Simulation summary

| formula | functional | remark | result |
|---|---|---|---|
| a single Cu adatom on one layer of pseudomorphic Cu on Rh(111) | transition-state theory on PBEsol | not checked against measurements; the added element's arrangement is assumed; only a scale, as the barrier is under 3 kT | k_hop per path along the easiest direction (T = 100 °C) 1.6e+11 s⁻¹; k_hop per path along the easiest direction (T = 250 °C) 3.4e+11 s⁻¹; k_hop per path along the easiest direction (T = 400 °C) 5.2e+11 s⁻¹ |
| individual nickel adatom on the surface of monolayer 1T-HfS₂ | transition-state theory on PBEsol with r2SCAN+rVV10's prefactor | the same calculation in r2SCAN+rVV10 missed its lab check on barriers | k_hop per path along the easiest direction (T = 25 °C) 4.5e-07 s⁻¹; k_hop per path along the easiest direction (T = 100 °C) 0.0029 s⁻¹; k_hop per path along the easiest direction (T = 250 °C) 65 s⁻¹; k_hop per path along the easiest direction (T = 400 °C) 17000 s⁻¹ |
| one Ru adatom on pseudomorphic 2 ML Ru/Ir(111) | transition-state theory on r2SCAN+rVV10 | not checked against measurements; the added element's arrangement is assumed | k_hop per path along the easiest direction (T = 25 °C) 370 s⁻¹; k_hop per path along the easiest direction (T = 100 °C) 39000 s⁻¹; k_hop per path along the easiest direction (T = 250 °C) 8.1e+06 s⁻¹; k_hop per path along the easiest direction (T = 400 °C) 1.6e+08 s⁻¹ |
| isolated Mo adatom on Ru(0001) with 25% In in the top layer | transition-state theory on RPBE with PBEsol's prefactor | not checked against measurements; the added element's arrangement is assumed | k_hop per path along the easiest direction (T = 25 °C) 2e-21 s⁻¹; k_hop per path along the easiest direction (T = 100 °C) 9.7e-15 s⁻¹; k_hop per path along the easiest direction (T = 250 °C) 4e-07 s⁻¹; k_hop per path along the easiest direction (T = 400 °C) 0.0068 s⁻¹ |
| individual W adatom on a one-atom-thick Pt overlayer lattice-matched to its W(110) substrate | transition-state theory on RPBE with r2SCAN+rVV10's prefactor | not checked against measurements; the added element's arrangement is assumed | k_hop per path along the easiest direction (T = 25 °C) 1.4e-08 s⁻¹; k_hop per path along the easiest direction (T = 100 °C) 0.00018 s⁻¹; k_hop per path along the easiest direction (T = 250 °C) 8.0 s⁻¹; k_hop per path along the easiest direction (T = 400 °C) 3100 s⁻¹ |
| lone Pd ad-atom on Ni(111) | transition-state theory on r2SCAN+rVV10 with RPBE's prefactor | this method missed its lab check on barriers | k_hop per path along the easiest direction (T = 25 °C) 3.8e+10 s⁻¹ |
| isolated Mo adatom on Mo(100) | transition-state theory on PBEsol | the same calculation in r2SCAN+rVV10 missed its lab check on barriers; probably depends on the cell's size | k_hop per path along the easiest direction (T = 25 °C) 6.9e-22 s⁻¹; k_hop per path along the easiest direction (T = 100 °C) 4e-15 s⁻¹; k_hop per path along the easiest direction (T = 250 °C) 2.1e-07 s⁻¹; k_hop per path along the easiest direction (T = 400 °C) 0.0039 s⁻¹ |
| isolated W atom on a single WS₂ layer | transition-state theory on r2SCAN+rVV10 | this method missed its lab check on barriers; the adatom is metastable, as it's lower once it enters or rearranges the surface | k_hop per path along the easiest direction (T = 25 °C) 5.3e+06 s⁻¹; k_hop per path along the easiest direction (T = 100 °C) 8.6e+07 s⁻¹; k_hop per path along the easiest direction (T = 250 °C) 2e+09 s⁻¹; k_hop per path along the easiest direction (T = 400 °C) 1.2e+10 s⁻¹ |
| single Cr adatom on the bare Ti termination of TiN(111) | transition-state theory on r2SCAN+rVV10 with rev-vdW-DF2's prefactor | this method missed its lab check on barriers; the program warned about an electronic state; the slab's magnetism may be an artefact; only a scale, as the barrier is under 3 kT | k_hop per path along the easiest direction (T = 250 °C) 2.2e+11 s⁻¹; k_hop per path along the easiest direction (T = 400 °C) 3.6e+11 s⁻¹ |
| isolated Ru adatom on a pseudomorphic Ag monolayer on Pt(111) | transition-state theory on PBEsol | not checked against measurements; the added element's arrangement is assumed; only a scale, as the barrier is under 3 kT | k_hop per path along the easiest direction (T = 25 °C) 1.8e+11 s⁻¹; k_hop per path along the easiest direction (T = 100 °C) 2.9e+11 s⁻¹; k_hop per path along the easiest direction (T = 250 °C) 5e+11 s⁻¹; k_hop per path along the easiest direction (T = 400 °C) 6.7e+11 s⁻¹ |
| single F atom adsorbed on bare Si(100) in the p(2×2) asymmetric-dimer reconstruction | transition-state theory on HSE06//r2SCAN+rVV10 | the same calculation in r2SCAN+rVV10 missed its lab check on barriers; may depend on the cell and k-mesh; the prefactor is assumed, and may be tenfold off | k_hop per path along the easiest direction (T = 25 °C) 4.3e-22 s⁻¹; k_hop per path along the easiest direction (T = 100 °C) 3.9e-15 s⁻¹; k_hop per path along the easiest direction (T = 250 °C) 3.7e-07 s⁻¹; k_hop per path along the easiest direction (T = 400 °C) 0.010 s⁻¹ |
| isolated Co adatom on Co(0001) | transition-state theory on RPBE | the same calculation in r2SCAN+rVV10 missed its lab check on barriers | k_hop per path along the easiest direction (T = 25 °C) 1.7e+10 s⁻¹; k_hop per path along the easiest direction (T = 100 °C) 4.6e+10 s⁻¹ |
| Ti_1 on clean AlN(101̄0) | transition-state theory on rev-vdW-DF2 with r2SCAN+rVV10's prefactor | the same calculation in r2SCAN+rVV10 missed its lab check on barriers; the adatom is metastable, as it's lower once it enters or rearranges the surface; assumes that the spin changes freely along the path | k_hop per path along the easiest direction (T = 25 °C) 0.092 s⁻¹; k_hop per path along the easiest direction (T = 100 °C) 59 s⁻¹; k_hop per path along the easiest direction (T = 250 °C) 94000 s⁻¹; k_hop per path along the easiest direction (T = 400 °C) 5.6e+06 s⁻¹ |
| single Ni atom adsorbed on graphene | transition-state theory on PBEsol with r2SCAN+rVV10's prefactor | the same calculation in r2SCAN+rVV10 missed its lab check on barriers | k_hop per path along the easiest direction (T = 25 °C) 2.2e+06 s⁻¹; k_hop per path along the easiest direction (T = 100 °C) 4e+07 s⁻¹; k_hop per path along the easiest direction (T = 250 °C) 1.1e+09 s⁻¹; k_hop per path along the easiest direction (T = 400 °C) 6.7e+09 s⁻¹ |
| isolated Ru adatom on a pseudomorphic Nb monolayer on Ta(110) | transition-state theory on RPBE with r2SCAN+rVV10's prefactor | not checked against measurements; the added element's arrangement is assumed | k_hop per path along the easiest direction (T = 25 °C) 5100 s⁻¹; k_hop per path along the easiest direction (T = 100 °C) 260000 s⁻¹; k_hop per path along the easiest direction (T = 250 °C) 2.2e+07 s⁻¹; k_hop per path along the easiest direction (T = 400 °C) 2.6e+08 s⁻¹ |
| Rh_1 on clean GaN(101̄0) | transition-state theory on rev-vdW-DF2 with r2SCAN+rVV10's prefactor | the same calculation in r2SCAN+rVV10 missed its lab check on barriers | k_hop per path along the easiest direction (T = 25 °C) 1.2e+08 s⁻¹; k_hop per path along the easiest direction (T = 100 °C) 8.4e+08 s⁻¹; k_hop per path along the easiest direction (T = 250 °C) 7.6e+09 s⁻¹; k_hop per path along the easiest direction (T = 400 °C) 2.6e+10 s⁻¹ |